Simulation summary

CuAuGa (I4mm), 197Au Mössbauer spectrum / DFT-r2SCAN / Au Mössbauer ΔE_Q -2.13 mm/s / principal EFG component V_zz at the Au site -20.1 ×10²¹ V/m² / EFG asymmetry (Au) 0.00